When a Zn atom (bonded to 4 O; 2.57 Å from the defect) at interstitial H (charge -1; as a hydroxyl; nearest metals Zn at 2.4 Å, Zn at 2.4 Å, Zn at 2.6 Å, Zn at 2.7 Å and In at 2.7 Å) in amorphous In-Ga-Zn-O (In:Ga:Zn = 1:3:6) is calculated with r²SCAN (remark: not checked against measurements; a learned potential made the glass; it may ionize in a larger cell; metals trap two of the electrons, and in HSE06 such forms are almost never as stable as charge +1; without the cell's charged background, about 0.2 eV higher per unit of positive charge; with the core hole its sign may differ), the Zn 1s XPS binding energy shift (initial-state approximation) referenced to the mean of all Zn sites in the defect-free film is 0.17 eV and the initial-state contribution to the Zn 1s binding energy shift, referenced to the same atom with no defect present is -0.06 eV.
When an O atom (bonded to 1 In and 2 Ga; 2.59 Å from the defect) at an O vacancy holding one H (charge +1; as H on metal; the missing O was bonded to 3 Ga; nearest metals Ga at 1.8 Å, Ga at 2.3 Å, Ga at 2.8 Å, Ga at 3.0 Å and Ga at 3.1 Å) in amorphous In-Ga-Zn-O (In:Ga:Zn = 1:4:1) is calculated with LAK on r2SCAN geometries (remark: such values missed their lab check; a learned potential made the glass), the C_Q (e²qQ/h) of ¹⁷O is 6.16 MHz.
We ran r2SCAN-D4//ωB97X-D3(BJ) on the gas-phase ion-pair formation e⁻ + ZrF3(NMe2) → ZrF3⁺ + NMe2⁻ + e⁻ (remark: not checked against measurements) and found that its thermodynamic threshold energy at 0 K is 11.13 eV.
We ran DFT-LDA on GdScO3 perovskite (+3% biaxially strained (001) film, Cc structure) (remark: not checked against measurements) and found that its strain energy relative to the unstrained cell is 227.8 meV per formula unit and its ⟨σ∥⟩ (tension positive) is 4.8 GPa.
When W(CH3)6(g) + Si2H6(g) → WSi2(s) + 3 H2(g) + 6 CH3(g) is calculated with r2SCAN+rVV10//rev-vdW-DF2 (remark: this method missed its lab check, putting depositions too far uphill), the E_elec(products) − E_elec(reactants) is 5.10 eV, the reaction free energy at 200 °C with each gas at 1 bar is -0.17 eV, the reaction free energy at 300 °C with each gas at 1 bar is -1.12 eV and the reaction free energy at 400 °C with each gas at 1 bar is -2.07 eV.
When NF3 adsorbed on Si(100)-(2×1) with one OH and one H per dimer, all OH on the same side of the row (coverage 0.85 per nm², reacted: split into N (on Si) and 3 × F (on Si), 3 F-N bonds opened) is calculated with RPBE-D3//r2SCAN+rVV10 (remark: not checked against measurements; other products may be lower), the E_ads for reactive adsorption from the gas phase (negative if exothermic) is -9.13 eV.
We ran LAK on r2SCAN geometries on an O atom (bonded to 2 Ga and 1 Zn; 3.50 Å from the defect) at an O vacancy holding one H (charge +1; as H on metal; the missing O was bonded to 2 In, 1 Ga and 1 Zn; nearest metals Ga at 1.7 Å, In at 2.4 Å, Zn at 2.6 Å, In at 2.8 Å and Zn at 3.2 Å) in non-crystalline InGaZnO4 (remark: such values missed their lab check; a learned potential made the glass) and found that its C_Q (e²qQ/h) of ¹⁷O is 4.93 MHz.
When an Al atom (bonded to 3 C, and to O of the surface) of intact adsorbed AlEt3 on α-quartz SiO2(0001) surface at a geminal hydroxyl coverage of 9.7 nm⁻² (adsorbed at a surface density of 0.70 × 10¹⁴ per cm²) is calculated with PBEsol ΔSCF on r2SCAN+rVV10 geometries (remark: not checked against measurements), the Al 2p3/2 core-level shift (CLS) referenced to Al with 3 bonded C neighbors in the isolated AlEt3 molecule is -1.29 eV.
When the reaction C6H13S* → C6H13* + S* at a full inhibitor layer of hexanethiol (bound by HexSH → C6H13S* + ½ H2; 6.1 per nm²) on bare tungsten(110) (in-plane cell area 1.48 nm²) is calculated with transition-state theory on optB88-vdW//r2SCAN+rVV10 (remark: r2SCAN+rVV10 missed its lab check on layers' densities and losses; the reference surface relaxed to a lower form), the Ea(forward, 250 °C) in the Arrhenius rate law is 0.46 eV, the lg(k_forward/s⁻¹) at 250 °C is 8.7 and the log10 of the site-normalized forward reaction rate in s⁻¹ at 250 °C, treating the reaction as irreversible is 8.7.
When an O atom (bonded to 2 In and 2 Ga; 3.21 Å from the defect) at interstitial H (charge +1; as a hydroxyl; nearest metals In at 2.5 Å, Zn at 2.7 Å, In at 2.8 Å, Ga at 2.9 Å and In at 3.1 Å) in amorphous In-Ga-Zn oxide (In:Ga:Zn = 2:1:2) is calculated with LAK on r2SCAN geometries (remark: such values missed their lab check; a learned potential made the glass), the C_Q (e²qQ/h) of ¹⁷O is 4.16 MHz.
When the aqueous oxidation of the Si-Si bond of SiH(SiH3)F-SiH3 (a cluster model of silicon) by HO2⁻ (3 further explicit waters, etchant at 1 mol/L, multistep oxidation) is calculated with DLPNO-CCSD(T)/CBS//B3LYP-D4 plus ωB97M-V/SMD solvation (remark: this method missed its lab check; rough, as its top isn't a saddle), the Gibbs energy of activation at 25 °C taken as the largest increase from the reactants or any preceding minimum on or off the reaction path is 33.8 kJ mol⁻¹ and the log10 of the per-bond transition state theory rate in s⁻¹ at 25 °C in 1 M etchant is 6.9.
When Pt on the Si site in zincblende Ge0.5Si0.5 is calculated with HSE, the zero-phonon line (ZPL) for hole capture at q = -1 is 0.78 eV.
When a complex of Mg on the Si site and a vacant C site in 4H-SiC (hexagonal C site plus cubic (k) Si site, M(q = 0) = 0 μ_B, M(q = -1) = 1 μ_B) is calculated with HSE, the (0/−1) level relative to the valence band maximum is 2.26 eV and the (0/−1) level's depth below the conduction band minimum is 0.88 eV.
When Al0.83Sc0.17N in the wurtzite structure with 2.08% of its cations and 2.08% of its nitrogen atoms removed to form compensating vacancies (cell and ions relaxed to zero stress, single Al39Sc8N47 SQS cell) is calculated with DFT-LDA, the clamped static relative permittivity perpendicular to the c axis is 9.27 and the static dielectric constant parallel to c at constant strain, ε∥^S is 12.06.
We ran r²SCAN on cleavage through a sheet of interstitial N in the (0001) plane of Ru [P63/mmc] (3.95 N per nm² or 1 per 4 primitive cells of the plane, neutral cell, cut between atomic planes 2.13 Å apart) and found that its traction at a rigid opening displacement of 2.2 Å is 4.26 GPa.
When a Ga atom (bonded to 4 O at 1.81 to 1.90 Å) in amorphous In-Ga-Zn-O (In:Ga:Zn = 3:1:2) (pristine, quenched model 5) is calculated with LAK on r2SCAN geometries (remark: such values missed their lab check; a learned potential made the glass), the ⁷¹Ga quadrupole coupling constant (C_Q) is -13.0 MHz.
We ran r2SCAN+rVV10 on the reaction [C4H12NSi]* + Ru(tmm)(CO)3 → [C4H12NSi]Ru(tmm)(CO)2* + CO (Ru(tmm)(CO)3 = tricarbonyl(trimethylenemethane)ruthenium) at a full inhibitor layer of bis(dimethylamino)dimethylsilane (bound by SiMe2(NMe2)2 + H* → SiC4H12N* + C2H7N; 3.1 per nm²), less one molecule per cell, on amorphous Ta2O5 surface with an OH density of 4.7 nm⁻² (in-plane cell area 1.27 nm²) (remark: not checked against measurements; an unconfirmed saddle; one patch of a glass that a learned potential made; the slab has a lower form) and found that its TS energy relative to separated reactants is 1.43 eV and its energy barrier with respect to the adsorbed state is 1.96 eV.
When gaseous AlMe(NH2)2 (name: diamido(methyl)aluminium) is calculated with binary-encounter-Bethe (BEB) theory on Hartree-Fock orbitals with an ωB97M-V threshold (remark: not checked against measurements), the maximum of the total ionization cross section σ_ion(E) for electron collisions is 11.1 Å² and the electron energy E_max at peak ionization cross section is 72 eV.
We ran PBEsol on HSE06 geometries on interstitial N in zinc-blende GaAs [F-43m] (charge 0, spin 1/2, about C2v symmetry, nucleus: Ga with 4 As at 2.41 to 2.44 Å, 2.41 Å from the atom with the most spin, mean of 2 alike) (remark: the isotropic part lacks core polarization) and found that its ⁶⁹Ga isotropic hyperfine coupling is -32.8 MHz and its ⁶⁹Ga anisotropic hyperfine parameter b (A∥ = a + 2b) is -1.59 MHz.
We ran CCSD(T)//ωB97X-D3(BJ) on the homogeneous gas reaction in which MoF6 and Al(CH3)2Cl swap ligands to yield MoClF5 and Al(CH3)2F (remark: not checked against measurements) and found that its enthalpy change from reactants to products at 298 K is 0.3 kJ mol⁻¹.
When gaseous YCl3(AsH3) (name: (arsine)trichloroyttrium) is calculated with binary-encounter-Bethe (BEB) theory on Hartree-Fock orbitals with an ωB97M-V threshold (remark: not checked against measurements; its ionization threshold is unsure; Hartree-Fock's electronic state may differ from DFT's), the electron-impact total ionization cross section (TICS) at 100 eV is 17.2 Å², the electron-impact total ionization cross section (TICS) at 200 eV is 13.1 Å², the electron-impact total ionization cross section (TICS) at 500 eV is 7.49 Å² and the electron-impact total ionization cross section (TICS) at 1000 eV is 4.48 Å².
When the dissociative attachment process e + AlOCl2 → Cl⁻ + AlOCl in the gas phase is calculated with PBE0-D3(BJ)//ωB97X-D3(BJ) (remark: not checked against measurements), the thermodynamic threshold energy at 0 K is -0.15 eV.
We ran r²SCAN on complex of one oxygen vacancy and 2 hydrogen atoms near the a-HfO2/a-InGaZn4O7 interface (distance from interface 1 into the amorphous InGaZn4O7: 1.8 Å) (remark: one site in one model; one charge is only metastable; the glass itself may hold the carrier; the same calculation in HSE06 missed its lab check) and found that its (+1/0) charge transition level above the a-InGaZn4O7 VBM is 1.77 eV.
We ran B2GP-PLYP-D3(BJ)//ωB97X-D3(BJ) on gaseous RuI(CO) (name: carbonyliodoruthenium) (remark: not checked against measurements; a ground state's spin is unsure) and found that its IP_vert is 8.52 eV, its adiabatic ionisation energy is 8.08 eV and its adiabatic electron affinity Eea is 2.83 eV.
When C on the Zr site in ordered Hf0.5Zr0.5O2 [P21, no. 4] (ordered phase of the alloy) is calculated with DD-RSH-CAM (remark: a charge may not be stable; the carriers may be the host's own), the (+4/+3) level relative to the valence band maximum is 1.37 eV, the (+4/+3) level's depth below the conduction band minimum is 5.38 eV, the (+3/+2) level relative to the valence band maximum is 1.48 eV, the (+3/+2) level's depth below the conduction band minimum is 5.26 eV, the (+2/+1) level relative to the valence band maximum is 1.64 eV and the (+2/+1) level's depth below the conduction band minimum is 5.10 eV.
We ran r²SCAN on an In atom (bonded to 5 O; 2.92 Å from the defect) at interstitial H (charge +1; as a hydroxyl; nearest metals Zn at 2.5 Å, In at 2.6 Å, Ga at 2.7 Å, In at 2.8 Å and Zn at 2.9 Å) in amorphous In-Ga-Zn-O (In:Ga:Zn = 1:1:4) (remark: such values missed their lab check, which had only other elements; a learned potential made the glass) and found that its ¹¹⁵In C_Q is -201 MHz and its quadrupolar asymmetry is 0.71.
We ran r²SCAN on Al on Hf's site next to Si on Hf's site in monoclinic HfO2 [P21/c] (charge -1, C1 symmetry, local vibrational mode: the highest of 3) (remark: its lab check passed, but had no case like this) and found that its harm. freq. is 895 cm⁻¹ and its harmonic frequency with the defect's ²⁸Si replaced by ³⁰Si is 885 cm⁻¹.
We ran ωB97M-V//ωB97X-D3(BJ) on anion dissociation (SnOF2⁻ → SnF2 + O⁻, gas phase) (remark: not checked against measurements) and found that its ΔE of dissociation at 0 K is 3.44 eV.
We ran RPBE//rev-vdW-DF2 on the elementary step SiCl3I* → SiCl2I* + Cl* on the Si-terminated (210) surface of TiSi (cell with b < c < a) (remark: not checked against measurements) and found that its ΔrE for separately adsorbed species is -1.25 eV.
We ran one-shot HSE06 on r2SCAN+rVV10 orbitals and geometries on an isolated slab with 3 metal-atom layers built from bulk ferroelectric Pca21 ZrO2 in the (111) orientation (polar c axis, 1 O²⁻ moved from the negative face to the positive face per 1×2 surface supercell of 92 Å²) (remark: not checked against measurements; the k-mesh can miss a band edge) and found that its ionization energy I at the face with positive polarization charge is 7.69 eV, its E_vac − E_VBM at the negative polar surface is 7.58 eV, its electron affinity (EA) on the face with positive polarisation charge is 2.36 eV, its Eea (negatively polarised face) is 2.24 eV and its theoretical VBM–CBM gap (counting any surface states) is 5.33 eV.
We ran r²SCAN on an O atom (bonded to 3 Ga; 3.98 Å from the defect) at an O vacancy holding one H (charge -1; as H on metal; the missing O was bonded to 3 Ga; nearest metals Ga at 1.7 Å, Ga at 1.9 Å, Ga at 2.2 Å, Ga at 2.7 Å and Ga at 3.2 Å) in non-crystalline Ga2O3 (remark: not checked against measurements; a learned potential made the glass; metals trap two of the electrons, and in HSE06 such forms are almost never as stable as charge +1; without the cell's charged background, about 0.2 eV higher per unit of positive charge; with the core hole its sign may differ) and found that its O 1s XPS binding energy shift (initial-state approximation) referenced to the mean of all O sites in the defect-free film is -0.45 eV and its initial-state contribution to the O 1s binding energy shift, referenced to the same atom with no defect present is 0.00 eV.
When the initial uptake of tricarbonyl(trimethylenemethane)ruthenium after the inhibitor N,N-dimethylaniline (100 Pa; a full layer wherever it stays) on bare TiN(100) versus amorphous SiO2 with 4.1 OH per nm² (precursor at 10 Pa) is calculated with transition-state theory on rev-vdW-DF2//r2SCAN+rVV10 (no better than guessing on published processes) (remark: this method missed its lab check on sticking probabilities; first steps on ideal surfaces, not a film's selectivity; one patch of a glass that a learned potential made; the limits are for a further step that takes 1 s or no time; the reference surface relaxed to a lower form; the slab has a lower form; this approach missed its lab check on selectivity), the lower bound of log10 of the TiN(100)-to-SiO2 uptake-rate ratio at 150 °C is 2.6, the lower bound of log10 of the TiN(100)-to-SiO2 uptake-rate ratio at 250 °C is -0.4, the lower bound of log10 of the TiN(100)-to-SiO2 uptake-rate ratio at 350 °C is -2.2, the upper-bound log10 uptake-rate ratio TiN(100)/SiO2 at 150 °C is 7.3, the upper-bound log10 uptake-rate ratio TiN(100)/SiO2 at 250 °C is 7.9 and the upper-bound log10 uptake-rate ratio TiN(100)/SiO2 at 350 °C is 8.5.